Compound & Symmetry & Functional & Result \\
\hline
C12H10N4 & P21/c & r2SCAN+rVV10 & elastic constant (C46) 1.5 GPa \\
SrNi$_4$Sn$_2$ & I4/mcm & r2SCAN & elastic constant (C11) 170 GPa; elastic constant (C12) 66.8 GPa; elastic constant (C13) 81.1 GPa; elastic constant (C33) 210 GPa; elastic constant (C44) 41.3 GPa; elastic constant (C66) 17.5 GPa \\
NiIr7 & Fm-3m & r2SCAN & elastic constant (C11) 566 GPa; elastic constant (C12) 244 GPa; elastic constant (C44) 245 GPa \\
Ba$_4$In$_2$Se$_2$S$_5$ & P4/mbm & r2SCAN+rVV10 & elastic constant (C11) 60.6 GPa; elastic constant (C12) 27.5 GPa; elastic constant (C13) 22.6 GPa; elastic constant (C33) 83.0 GPa; elastic constant (C44) 14.8 GPa; elastic constant (C66) 25.2 GPa \\